Calculated properties

monoclinic Y2Cl3 in C2/m, monoclinic by r²SCAN+rVV10 and r²SCAN => strongest infrared line wavenumber 189 cm-1, IR intensity of the most intense mode 157 km/mol, total intensity of the IR-active modes 795 km/mol, maximum polar-mode LO frequency ω_LO 269 cm-1
orthorhombic NaY(BH4)4 in C2221, orthorhombic by DFT-r2SCAN => strongest infrared line wavenumber 2534 cm-1, IR intensity of the most intense mode 471 km/mol, total intensity of the IR-active modes 5259 km/mol, maximum polar-mode LO frequency ω_LO 2586 cm-1
triclinic La4As2O4S5 in P1, triclinic by DFT-r2SCAN => strongest infrared line wavenumber 284 cm-1, IR intensity of the most intense mode 2633 km/mol, total intensity of the IR-active modes 11231 km/mol, maximum polar-mode LO frequency ω_LO 517 cm-1
monoclinic BaMo2(P2O7)2 in C2/c, monoclinic by r²SCAN+U and HSE06 => strongest infrared line wavenumber 1136 cm-1, IR intensity of the most intense mode 2163 km/mol, total intensity of the IR-active modes 17028 km/mol, maximum polar-mode LO frequency ω_LO 1244 cm-1
monoclinic Au3Sb2F18 in P21/c, monoclinic by r²SCAN+rVV10 and HSE06 => strongest infrared line wavenumber 545 cm-1, IR intensity of the most intense mode 650 km/mol, total intensity of the IR-active modes 4648 km/mol, maximum polar-mode LO frequency ω_LO 702 cm-1
monoclinic Ba2ScTaS6 in P21/c, monoclinic by DFT-r2SCAN => strongest infrared line wavenumber 115 cm-1, IR intensity of the most intense mode 1819 km/mol, total intensity of the IR-active modes 12673 km/mol, maximum polar-mode LO frequency ω_LO 390 cm-1
MgF2 in Pa-3 by DFT-r2SCAN => strongest infrared line wavenumber 365 cm-1, IR intensity of the most intense mode 472 km/mol, total intensity of the IR-active modes 845 km/mol, maximum polar-mode LO frequency ω_LO 608 cm-1
hexagonal InTa7O19 in P-6c2, hexagonal by DFT-r2SCAN => strongest infrared line wavenumber 118 cm-1, IR intensity of the most intense mode 5523 km/mol, total intensity of the IR-active modes 45395 km/mol, maximum polar-mode LO frequency ω_LO 996 cm-1
tetragonal CuGaSnS4 in I-4, tetragonal by DFT-r2SCAN => strongest infrared line wavenumber 322 cm-1, IR intensity of the most intense mode 827 km/mol, total intensity of the IR-active modes 1783 km/mol, maximum polar-mode LO frequency ω_LO 375 cm-1
Bi2CrO6 in Aea2 by DFT-r2SCAN => strongest infrared line wavenumber 439 cm-1, IR intensity of the most intense mode 1223 km/mol, total intensity of the IR-active modes 10754 km/mol, maximum polar-mode LO frequency ω_LO 993 cm-1
rhombohedral ZnIn2TiO6 in R3, rhombohedral by DFT-r2SCAN => strongest infrared line wavenumber 434 cm-1, IR intensity of the most intense mode 2362 km/mol, total intensity of the IR-active modes 9633 km/mol, maximum polar-mode LO frequency ω_LO 713 cm-1
monoclinic YTa3N6 in P21/m, monoclinic by DFT-r2SCAN => strongest infrared line wavenumber 304 cm-1, IR intensity of the most intense mode 5838 km/mol, total intensity of the IR-active modes 24487 km/mol, maximum polar-mode LO frequency ω_LO 789 cm-1
hexagonal Sr5V3O12Cl in P63/m, hexagonal by DFT-r2SCAN => strongest infrared line wavenumber 805 cm-1, IR intensity of the most intense mode 5922 km/mol, total intensity of the IR-active modes 12618 km/mol, maximum polar-mode LO frequency ω_LO 913 cm-1
monoclinic AgInAl4Se8 in C2, monoclinic by r²SCAN+rVV10 and r²SCAN => strongest infrared line wavenumber 294 cm-1, IR intensity of the most intense mode 782 km/mol, total intensity of the IR-active modes 4066 km/mol, maximum polar-mode LO frequency ω_LO 419 cm-1
orthorhombic BaMgTe2 in Pnma, orthorhombic by r²SCAN+rVV10 and r²SCAN => strongest infrared line wavenumber 211 cm-1, IR intensity of the most intense mode 202 km/mol, total intensity of the IR-active modes 1051 km/mol, maximum polar-mode LO frequency ω_LO 290 cm-1
BaCuAs2O7 in P21/c by r²SCAN and HSE06 => strongest infrared line wavenumber 804 cm-1, IR intensity of the most intense mode 539 km/mol, total intensity of the IR-active modes 5867 km/mol, maximum polar-mode LO frequency ω_LO 928 cm-1